{"compound": "hydroxylated monoclinic HfO2(-111), with 2.3 terminal OH and 2.3 bridging OH per nm²", "system": "adsorbed product of the step O-H* + O-Sn(NMe2)3* → (O)2Sn(NMe2)2* + HNMe2 (earlier: Sn(NMe2)4 binds at O-H and loses NMe2 as HNMe2), coverage 0.76 per nm²", "method": "r2SCAN on r2SCAN+rVV10 geometries", "remark": "the product may have lower forms", "ΔE_vac relative to the adsorbate-free surface [eV]": -0.65}
{"compound": "bare Si(111), with adatoms and rest atoms (2×2)", "system": "reacted HBr (split into Br (on Si) and H (on Si)), coverage 0.65 per nm²", "method": "r2SCAN on r2SCAN+rVV10 geometries", "remark": "the real surface's full reconstruction is left out; other products may be lower", "ΔE_vac relative to the adsorbate-free surface [eV]": 0.13}